formula  symmetry  theory  result
Ca2CrN3  No. 2  r2SCAN shifted to the HSE06 gap  principal refractive index at 589 nm (8° from a) 2.57; refractive index n for 589 nm light polarised nearly perpendicular to (010) 2.83; refractive index at 589 nm nearly normal to the ab plane 3.21
Cs3NpPu2Se6  No. 12  r2SCAN+rVV10  average volume per atom 33.9 Å³/atom